DFT results

1. Y2GaTe in R-3m, Lu substituting for Y, 1 in 14: OFR2 (remark: doubtful: it includes the strain energy of another functional's geometry) substitutional energy 0.33 eV
2. trigonal silver fulminate (AgNCO) in R-3, rhombohedral, antimony incorporated on the carbon sublattice, 1 of 6 replaced: PBEsol substitutional energy 0.81 eV
3. In7As5Sb2 in I-4m2, tetragonal, tin incorporated on the indium sublattice (site 4 of 4), 1 of 14 replaced: SevenNet-l3i5 (machine-learned potential) substitutional energy 0.63 eV
4. Ga3Sc4Si in Pmm2, orthorhombic, antimony incorporated on the silicon sublattice, 1 of 4 replaced: HSE06 substitutional energy -0.08 eV
5. AuGeAs2 in I-42d, tetragonal, silver incorporated on the gold sublattice, 1 of 8 replaced: PBEsol+D3(BJ) (remark: doubtful: it includes the strain energy of another functional's geometry) substitutional energy 0.29 eV
6. Mn2Co21B6 in Fm-3m, Al substituting for B, 1 in 6: r2SCAN substitutional energy 2.12 eV
7. corundum-type Ga2O3, tungsten incorporated on the gallium sublattice, 1 of 16 replaced: r2SCAN substitutional energy 3.02 eV
8. 6R-TaS2, calcium incorporated on the tantalum sublattice (site 2 of 2), 1 of 8 replaced: PET-MAD-S 1.6 (machine-learned potential) (remark: doubtful: it includes the strain energy of another functional's geometry) substitutional energy 1.01 eV
9. TlBiSSe in R3m, Pb substituting for Tl, 1 in 7: PBEsol (remark: doubtful) substitutional energy 0.38 eV
10. VMgO2 in C2/m, monoclinic, strontium incorporated on the magnesium sublattice, 1 of 8 replaced: r2SCAN (remark: doubtful) substitutional energy 1.95 eV
11. H4FeO2Br2 in C2/m, monoclinic, chromium incorporated on the iron sublattice, 1 of 5 replaced: HSE06 (remark: doubtful: it includes the strain energy of another functional's geometry) substitutional energy -0.48 eV
12. Al2RaTe4 in I422, tetragonal, potassium incorporated on the radium sublattice, 1 of 4 replaced: r2SCAN+rVV10 substitutional energy 2.80 eV
13. ZnIrY in P31m, trigonal, copper incorporated on the zinc sublattice, 1 of 9 replaced: PET-OMAD-S (machine-learned potential) substitutional energy 0.61 eV
14. Zn7Pd2Sc3 in C2/m, monoclinic, nickel incorporated on the palladium sublattice, 1 of 6 replaced: r2SCAN substitutional energy 0.84 eV
15. In3Zn8Ca3 in C2/m, monoclinic, silicon incorporated on the indium sublattice (8-fold site), 1 of 6 replaced: PET-MAD-S 1.6 (machine-learned potential) substitutional energy 0.57 eV
16. zircon VLuO4, tungsten incorporated on the lutetium sublattice, 1 of 6 replaced: PBEsol (remark: doubtful) substitutional energy 7.44 eV